Simulation summary

Crystal, Symmetry, System, Functional, Result
Ti4CdC3, P63/mmc, -, BEEF-vdW, density of states within about 0.4 eV of the Fermi level 0.418 states/eV per atom
lutetium copper oxide (LuCu6O8), Fm-3m, -, optB86b-vdW, density of states within about 0.4 eV of the Fermi level 0.450 states/eV per atom
V-Mn-Co-Ga compound VMnCo4Ga2, R-3m, -1.5% (0001) biaxial strain, r2SCAN, "density of states within about 0.4 eV of the Fermi level 0.543 states/eV per atom; spin polarisation near the Fermi level 33.97 %; largest spin moment on one atom 3.267 μB; energy relative to the unstrained cell 7.094 meV/atom; mean in-plane stress, positive in tension -6.641 GPa"
Pt-Pd-Co compound Pt5PdCo6, Immm, -, PBEsol, density of states within about 0.4 eV of the Fermi level 1.178 states/eV per atom; spin polarisation near the Fermi level -57.26 %; largest spin moment on one atom 1.882 μB
FePbGe, P42/mcm, -, r2SCAN, density of states within about 0.4 eV of the Fermi level 0.563 states/eV per atom; spin polarisation near the Fermi level -30.58 %; largest spin moment on one atom 2.825 μB; energy relative to the Ima2 order 3.274 meV/atom
vanadium selenide (V3Se), I-42m, uniaxial strain ∥ [001]: +4.5%, PBEsol, "density of states within about 0.4 eV of the Fermi level 0.953 states/eV per atom; energy relative to the unstrained cell 16.52 meV/atom; uniaxial stress, positive in tension 8.403 GPa"
In-Pd-Sn-Pb compound In4Pd6SnPb, C2/m, +1% (100) biaxial strain, GAM, density of states within about 0.4 eV of the Fermi level 0.312 states/eV per atom
titanium selenide (Ti5Se6), R-3m, -, r2SCAN+rVV10, density of states within about 0.4 eV of the Fermi level 0.925 states/eV per atom
zirconium hafnium aluminum nitride (Zr4HfAlN6), C2/m, -, HSE06, density of states within about 0.4 eV of the Fermi level 0.207 states/eV per atom
Pd-Ni-Ag-In compound PdNi6Ag2In3, P3m1, using the PdNi6Cu2In3 cell parameters, PBEsol, density of states within about 0.4 eV of the Fermi level 0.760 states/eV per atom
TaNi7, C2/m, no spin, vdW-DF2, density of states within about 0.4 eV of the Fermi level 1.392 states/eV per atom
Ta2MoSi2C5, P3m1, "P3m1-ordered, unlike-pair fraction 21%", PBEsol, density of states within about 0.4 eV of the Fermi level 0.408 states/eV per atom; energy relative to the P3m1 order with 43% unlike pairs -23.95 meV/atom